| Formula | Symmetry | Case | Functional | Remark | Result |
|---|---|---|---|---|---|
| palladium monosilicide | Pnma | isolated [001] nanowire with a diameter of 0.86 nm, made, 24-atom Pd<sub>12</sub>Si<sub>12</sub> repeat unit | RPBE on rescaled r²SCAN geometries | not checked against measurements; partly reconstructed from the ideal cut | excess energy over the bulk crystal (0 K) 0.507 eV/atom; excess energy per nominal surface area (0 K) 1.15 J/m² |
| aqueous cleavage of the In-O bond of In(OH)2(H2O)-OZn(OH)(H2O)2 (a cluster model of an oxide of In, Ga, Zn or Sn, such as IGZO or ITO) by acid hydrolysis with H3O⁺ | - | reactants plus 3 explicit H2O, etchant conc. 1 M, hydrolysis route | ωB97M-V/SMD//B3LYP-D4 | this method missed its lab check; includes the metal's uptake of water; the metal may hold too few waters; forms with a further bridge, which can be much lower, were left out | Gibbs energy of the reactant complex relative to the separated reactants (25 °C) -59.2 kJ/mol; Gibbs energy of the transition state relative to the separated reactants (In-O breaks and H transfer, 25 °C) -20.3 kJ/mol; Gibbs energy of the product complex relative to the separated reactants (25 °C) -47.8 kJ/mol |
| bare Ir(111) substrate | - | ordered monolayer of the alcohol C10H5F17O (R-OH → RO* + ½ H2, R = 1H,1H,2H,2H-perfluorodecyl), grafting density 2.62 molecules/nm², 1 per simulation cell | BEEF-vdW on rev-vdW-DF2 geometries | this kind of calculation missed its lab check; such changes were mostly too negative | change in work function on coating -0.18 eV |
| single Ir adatom at an A step (with a square microfacet) of fcc Co(111) | - | - | RPBE | the same calculation in r2SCAN+rVV10 missed its lab check on metal adatoms | adsorption energy at the step's foot, from the free atom (negative if bound) -5.985 eV |
| bixbyite diindium trioxide | Ia-3 | substitutional iridium on the indium site, 6-coordinate In site, mean In–O bond length 2.18 Å, spin-only moments 3 μB (charge +3) and 2 μB (charge +2) | DFT (r2SCAN) | one charge would lose its carrier to a band; such energies were too low in their lab check | vertical emission energy if radiative (electron capture at charge +3) 1.16 eV |
| adsorbate-free Cu(111) | - | Al atom (in CH3Al; bonded to C, and to 3 Cu of the surface) of the adsorbed product of the step AlMe2* → AlMe* + Me* (earlier: AlMe3 monomer dissociates at its bond to Me), coverage 1.14 × 10¹⁴ cm⁻² | RPBE ΔSCF on r²SCAN+rVV10 geometries | not checked against measurements; the product may have lower forms | core-level Al 2p3/2 binding-energy shift (relative to Al bonded to 3 C in gaseous AlMe3, after adding the adsorbate-free surface's work function) -1.94 eV |
| ordered In<sub>0.5</sub>Al<sub>0.5</sub>P | P-4m2 | interstitial potassium, Δμ<sub>i</sub> = 0 for all elements, relative to the elemental phases | hybrid DFT (HSE06) | a lower state may be missing; not checked against measurements | formation energy with Fermi level in mid gap 2.83 eV; most stable charge with Fermi level in mid gap 1 e; formation energy with Fermi level at valence band top (charge +1) 1.69 eV |
| Pbcn HfO<sub>2</sub> (010) slab in vacuum (6 cation layers) | - | Miller indices referred to a 4.9 × 5.7 × 5.2 Å cell, 2 H<sub>2</sub>O adsorbed per 25 Å² surface cell on each side | HSE06 on r²SCAN+rVV10 geometries | not checked against measurements; it may have no barrier to the lower form; sensitive to the arrangement of H; only metastable; the k-mesh can miss a band edge | electron affinity (from the bulk band edge, face with the higher vacuum level) 1.02 eV; electron affinity (from the bulk band edge, face with the lower vacuum level) 0.99 eV |
| amorphous SiO<sub>2</sub> surface with 4.1 OH groups per nm² | - | band of the rock of CH3 bonded to C (mixed with the rock of CH3 bonded to N; the higher in wavenumber of 2 such; one mode per cell) at the reacting site before the step O-H* + (O)2Hf(NEtMe)2* → (O)3Hf(NEtMe)* + HNEtMe (earlier: Hf(NEtMe)4 binds at O-H and loses NEtMe as HNEtMe, then the grafted group loses NEtMe as HNEtMe to another O-H), supercell cross-section 1.5 nm² | DFT-PBEsol | not checked against measurements; one small patch, and a learned potential made the glass; rough, from few k-points | infrared intensity (per cell, summed over both in-plane directions) 9.3 km/mol |
| Ti substituting for Ru in amorphous Ru<sub>72</sub>B<sub>28</sub> | - | average over sites | RPBE on r²SCAN geometries | the same calculation in r2SCAN missed its lab check; a learned potential made the glass; some hops differ from the host atom's; only 1 site gave a value; sites were chosen for an easy hop of the host's atom | activation energy of the vacancy hop relative to Ru's own (barrier difference less binding) -0.50 eV |
| H–I bond cleavage in adsorbed HI, leaving H* and I*, on Ni<sub>2</sub>Al<sub>3</sub>(10-11) with Al termination | - | - | r²SCAN+rVV10//rev-vdW-DF2 | not checked against measurements | reaction energy (each species adsorbed separately) -2.44 eV |
| ordered Ga<sub>0.5</sub>Al<sub>0.5</sub>Sb | P-4m2 | substitutional nitrogen on the antimony site, alloy with an ordered atomic arrangement | DD-RSH-CAM | - | distance from the N atom to its nearest neighbour, Al (charge -1) 1.95 Å; displacement of the N atom from the lattice site (charge -1) 0.11 Å; distance from the N atom to its nearest neighbour, Al (charge -2) 1.83 Å; displacement of the N atom from the lattice site (charge -2) 0.80 Å |
| palladium | Fm-3m | under (111)[-1-12] shear, all other stress components relaxed | RPBE | - | true shear stress (at 1.4% shear strain) 0.40 GPa; true shear stress (at 3.5% shear strain) 1.06 GPa; true shear stress (at 7% shear strain) 2.20 GPa |
| short-circuited metal-insulator-metal stack (metal: Pt(111), insulator: wurtzite Al<sub>0.67</sub>Sc<sub>0.33</sub>N(0001)) | - | 8 cation planes thick, ordered alloy with zigzag chains of the rarer cation, fcc Pt strained to fit the film, single domain, with In in place of all the outermost cations at its top interface, polarized away from the top interface, planes counted from the interface that the polarization points away from | r²SCAN+rVV10 | not checked against measurements; an interface reacted | mean cation Bader charge in cation plane 7 2.23 e; mean cation Bader charge in cation plane 8 2.19 e |
| adsorbate-free Mo(110) | - | band of the umbrella of CH3 bonded to three Mo (one mode per cell) at the reacting site after the step AlMe3 → AlMe2* + Me*, supercell cross-section 1.1 nm² | r²SCAN+rVV10 | such values missed their lab check in r2SCAN+rVV10; the product may have lower forms | harmonic wavenumber 1249 cm-1; harmonic wavenumber with D in place of H 929 cm-1 |
| restructured bare (001) surface of monoclinic ZrO<sub>2</sub> following uptake of 0.9 HF per nm² | - | reaction HF(g) → HF(surface, split or whole), 1.07 nm^2 surface supercell | rev-vdW-DF2//r²SCAN+rVV10 | not checked against measurements | mean reaction energy (from zero up to this coverage) -2.49 eV |
| Si-O bond breaking by H<sub>3</sub>PO<sub>4</sub>(aq) in SiO<sub>2</sub> modeled as a Si(OH)<sub>2</sub>F-OSi(OH)<sub>3</sub> cluster | - | associative attack at 1 molar etchant, with 4 more water molecules included explicitly | LC-ωPBE-D3(BJ)/SMD//B3LYP-D4 | this method missed its lab check | Gibbs energy of the product complex relative to the separated reactants (25 °C) 35.0 kJ/mol |
| zirconium(III) nitride | Fm-3m | compressed along the [100] axis, cell otherwise free to relax | DFT (r2SCAN) | - | lowest phonon frequency (over a small supercell's wavevectors without the translations, negative if imaginary, at 8% compressive strain) 3.51 THz; lowest phonon frequency (over a small supercell's wavevectors without the translations, negative if imaginary, at 12% compressive strain) 0.97 THz |
| amorphous InGaZnO_x (In/Ga/Zn molar ratio 1/4/1) | - | O atom (bonded to 2 In and 2 Ga at 1.90 to 2.44 Å), pristine structure from quench run 7 | LAK on r²SCAN geometries | such values missed their lab check; a learned potential made the glass | quadrupole coupling C_Q of ¹⁷O 3.54 MHz |
| tantalum(III) nitride | P-62m | vacancy-mediated chromium diffusion, substitutional on the Ta site, paired with V_Ta | DFT (r2SCAN) | - | Bader charge of Cr (at the transition state) 1.32 e; magnetic moment of Cr (at the transition state) 2.76 μB; relaxation volume (at the transition state) -0.9 Å³; shortest Cr-N distance (at the transition state) 1.98 Å |
| wurtzite gallium mononitride | - | tin–hydrogen defect pair (Sn<sub>Ga</sub>–H<sub>i</sub>), charge +1, spin 1/2, about Cs symmetry, nucleus: N with 3 Ga at 1.95 to 1.97 Å and 1 Sn at 2.08 Å, 2.08 Å from the atom with the most spin | PBEsol on HSE06 geometries | this charge is never the stable one | isotropic ¹⁴N hyperfine coupling a 33.2 MHz; axial ¹⁴N hyperfine coupling b (A∥ = a + 2b) 5.98 MHz; quadrupole coupling eQVzz/h of ¹⁴N 0.49 MHz; net spin on the atom (in its Voronoi cell) 0.123 electrons |
| InGaZnO<sub>4</sub> (amorphous, low density, 5.53 g/cm³) | - | O atom (of those within 4 Å) whose 1s level changes most at an O vacancy holding one H (charge -1; with two electrons trapped on metals) | LAK on r²SCAN geometries | such values missed their lab check; a learned potential made the glass; some sites may ionize in a larger cell; some sites aren't minima in HSE06; some sites include a lasting rearrangement of the glass; most sites are probably less stable than at charge +1 | size of the quadrupole coupling C_Q of ¹⁷O (mean over 29 sites) 3.75 MHz; size of the quadrupole coupling C_Q of ¹⁷O (lowest of 29 sites) 1.63 MHz; size of the quadrupole coupling C_Q of ¹⁷O (highest of 29 sites) 5.70 MHz; scatter (1σ) of the size of the quadrupole coupling C_Q of ¹⁷O (over 29 sites) 1.32 MHz; size of the quadrupole coupling C_Q of ¹⁷O (mean over the 3 sites where it's bonded to 2 In and 2 Zn) 2.35 MHz |
| bare Ta(110) substrate | - | ordered monolayer of the alkyne C20H38 (R-C≡CH → RCC* + ½ H2, R = octadecyl), grafting density 4.35 molecules/nm², 1 per simulation cell | rev-vdW-DF2 | this kind of calculation missed its lab check | monolayer thickness (from the uncoated surface's top atom to the molecules', not counting H) 20.0 Å |
| LaF3(0001) | - | ligand transfer F* + Ga(CH3)3 → CH3* + GaF(CH3)2, which hands CH3 to a top La atom (originally bonded to 9 F), 1.33 nm² cell | RPBE//r²SCAN+rVV10 | not checked against measurements | adsorption energy before reaction (negative if bound) 0.22 eV; reaction energy (from the separated reactants to the adsorbed products, before desorption) 1.74 eV |
| amorphous InGaZnO_x (In/Ga/Zn molar ratio 2/3/1) | - | In atom (bonded to 6 O; 3.92 Å from the defect) at an O vacancy holding one H (charge -1; as H on metal; the missing O was bonded to 1 In, 1 Ga and 2 Zn; nearest metals Zn at 1.8 Å, Zn at 1.9 Å, Ga at 2.1 Å, In at 2.4 Å and In at 3.4 Å) | HSE06 on r²SCAN geometries | such values missed their lab check, which had only other elements; a learned potential made the glass; metals trap two of the electrons, and in HSE06 such forms are almost never as stable as charge +1; the sign means little, as η is near 1 | quadrupole coupling C_Q of ¹¹⁵In -301 MHz |
| O interstitial near SiO<sub>2</sub> on both polar faces of GaN | - | 5.1 Å into the GaN from interface 2, the N face, (000-1), of GaN against SiO2, bonded to 4 Ga at charge +2, bonded to 3 Ga at charge -2 | HISS | one site in one model; shallow levels aren't counted; includes a wider rearrangement of the stack; the defect moves or rebonds away from this site | stable charge with the Fermi level at the VBM of GaN 2 e; stable charge with the Fermi level at the CBM of GaN -2 e |
| amorphous In-Zn mixed oxide with a molar In-to-Zn ratio of 2:1 | - | metal atom (of those within 4 Å) whose 1s level changes most at interstitial H (charge +1) | DFT (r2SCAN) | such values missed their lab check, which had only other elements; a learned potential made the glass; some sites include a lasting rearrangement of the glass | size of the quadrupole coupling C_Q of ¹¹⁵In (mean over 18 sites where that is In) 243 MHz; size of the quadrupole coupling C_Q of ¹¹⁵In (lowest of 18 sites where that is In) 123 MHz; size of the quadrupole coupling C_Q of ¹¹⁵In (highest of 18 sites where that is In) 398 MHz; scatter (1σ) of the size of the quadrupole coupling C_Q of ¹¹⁵In (over 18 sites where that is In) 72 MHz; size of the quadrupole coupling C_Q of ¹¹⁵In (mean over the 11 sites where it's bonded to 5 O) 260 MHz; size of the quadrupole coupling C_Q of ¹¹⁵In (mean over the 6 sites where it's bonded to 6 O) 217 MHz |
| gaseous n-C4H10 | - | name: butane | binary-encounter-Bethe (BEB) theory on Hartree-Fock orbitals with an ωB97M-V threshold | not checked against measurements | electron-impact ionization rate coefficient (Maxwellian electrons, kT = 2 eV) 1.3e-16 m³/s; electron-impact ionization rate coefficient (Maxwellian electrons, kT = 3 eV) 1.4e-15 m³/s |
| bulk solid phase of MgF<sub>2</sub> | P42/mnm | etch reaction MgF2(s) + NMe3(g) → MgF2(NMe3)(g) | RPBE//r²SCAN+rVV10 | only r2SCAN+rVV10 has a lab check's verdict | overall reaction energy per atom removed 2.05 eV |
| amorphous Ga-Zn mixed oxide with a molar Ga-to-Zn ratio of 1:5 | - | O atom (bonded to 1 Ga and 2 Zn; 3.01 Å from the defect) at interstitial H (charge -1; as H on metal; nearest metals Zn at 1.7 Å, Ga at 1.8 Å, Zn at 2.2 Å, Zn at 3.0 Å and Zn at 3.1 Å) | DFT (r2SCAN) | such values missed their lab check; a learned potential made the glass; usually not the lowest form at this charge; the sign means little, as η is near 1 | quadrupole coupling C_Q of ¹⁷O 3.15 MHz; field-gradient asymmetry η 0.91 |
| 4H-SiC(0001) surface functionalized with one OH at each top-layer Si site | - | surface O atom (bonded to Si, and to Si of the adsorbate; level with the adsorbate-free surface's top heavy atom) beside the adsorbed product of the step O-H* + SiH3(NiPr2) → O-SiH3* + HNiPr2, coverage 1.02 × 10¹⁴ cm⁻² | r²SCAN ΔSCF on r²SCAN+rVV10 geometries | its lab check passed, but had no case like this; an idealized termination; the product may have lower forms | core-level O 1s binding energy (from the vacuum level of the adsorbate-free surface, calibrated to one measured line) 536.48 eV |
| amorphous In-Zn mixed oxide with a molar In-to-Zn ratio of 5:1 | - | O atom (neighbours Zn at 2.02 Å (which has 4 O), In at 2.09 Å (6 O), In at 2.21 Å (6 O), In at 2.29 Å (6 O)), no defects, quench #6, broadening = 1 eV, energy calibrated to expt. ZnO peak | LAK with a full core hole on r²SCAN geometries | such values missed their lab check; a learned potential made the glass | onset of the O K-edge absorption (where the cross-section reaches 0.25 Mb) 531.80 eV; centroid of the O K-edge absorption (over 528 to 548 eV) 538.18 eV; peak energy of the O K-edge absorption (1st of 2 peaks) 533.9 eV; peak energy of the O K-edge absorption (2nd of 2 peaks) 538.0 eV |